Simulation summary

| Crystal | Symmetry | Case | measured | Functional | Result |
|---|---|---|---|---|---|
| CoPd intermetallic | No. 166 | -1.5% biaxial strain in the (10-10) plane | - | DFT (PBEsol) | lattice constant a 2.664 Å; lattice constant c 12.49 Å; density 10.89 g/cm³; mean distance to the nearest neighbour 2.581 Å; shortest distance from Co to its first shell of neighbours 2.581 Å; longest distance from Co to its first shell of neighbours 2.664 Å |
| iron gallium oxide (Fe2GaO4) | No. 74 | +1% biaxial strain in the (100) plane | - | DFT (PBEsol) | lattice constant a 5.660 Å; lattice constant b 6.027 Å; lattice constant c 8.508 Å; density 5.617 g/cm³; mean distance to the nearest neighbour 1.946 Å; shortest distance from O to its first shell of neighbours 1.889 Å |
| Pb2Sn2S3Se | No. 8 | - | - | DFT (PBEsol) | lattice constant a 13.76 Å; lattice constant b 4.147 Å; lattice constant c 7.178 Å; density 6.807 g/cm³; mean distance to the nearest neighbour 2.903 Å; β of the conventional cell 99.97 ° |
| potassium lanthanum titanium oxide (KLaTi2O6) | No. 123 | +1.2% biaxial strain in the (001) plane | - | DFT (PBEsol) | lattice constant a 3.933 Å; lattice constant c 7.743 Å; density 5.126 g/cm³; mean distance to the nearest neighbour 2.100 Å; shortest distance from K to its first shell of neighbours 2.781 Å; longest distance from K to its first shell of neighbours 2.882 Å |
| Au3Ag3Sn2 intermetallic | No. 6 | - | - | DFT (PBEsol) | lattice constant a 5.321 Å; lattice constant b 3.033 Å; lattice constant c 9.326 Å; density 12.71 g/cm³; mean distance to the nearest neighbour 2.867 Å; β of the conventional cell 90.22 ° |
| InCuO | Cmme | - | - | DFT (PBE) | lattice constant a 6.012 Å; lattice constant b 8.350 Å; lattice constant c 4.461 Å; density 5.765 g/cm³; mean distance to the nearest neighbour 2.027 Å |
| GeSiS4 | I-4 | - | - | DFT (PBEsol) | lattice constant a 5.543 Å; lattice constant c 8.795 Å; density 2.814 g/cm³; mean distance to the nearest neighbour 2.151 Å |
| rutile titania | No. 136 | -1% uniaxial strain along [001] | unstrained TiO2 (rutile, P42/mnm): density 4260 kg/m³ (298 K); unstrained TiO2 (tP6, P42/mnm): a = 4.59 Å | DFT (PBEsol) | lattice constant a 4.610 Å; lattice constant c 2.913 Å; density 4.284 g/cm³; mean distance to the nearest neighbour 1.937 Å; shortest distance from O to its first shell of neighbours 1.937 Å; longest distance from O to its first shell of neighbours 1.983 Å |
| chalcopyrite magnesium silicon nitride | - | -1.5% uniaxial strain along [110] | unstrained MgSiN2 (Pna21): density 3140 kg/m³ (ceramic, 300 K) | DFT (PBE) | lattice constant a 4.584 Å; lattice constant c 8.180 Å; density 3.107 g/cm³; mean distance to the nearest neighbour 1.844 Å; shortest distance from N to its first shell of neighbours 1.760 Å; longest distance from N to its first shell of neighbours 1.762 Å |
| ErV4GeSi | No. 58 | - | - | DFT (PBE) | lattice constant a 7.027 Å; lattice constant b 15.35 Å; lattice constant c 4.268 Å |
| tin rhenium selenide (SnReSe4) | No. 164 | at 1 GPa | - | rev-vdW-DF2 | lattice constant a 3.685 Å; lattice constant c 11.56 Å; density 7.585 g/cm³; mean distance to the nearest neighbour 2.627 Å; shortest distance from Sn to its first shell of neighbours 2.696 Å; longest distance from Sn to its first shell of neighbours 2.696 Å |
| Na2Li2OTe | R-3m | - | - | DFT (PBEsol) | lattice constant a 4.461 Å; lattice constant c 21.12 Å; density 2.785 g/cm³; mean distance to the nearest neighbour 2.466 Å |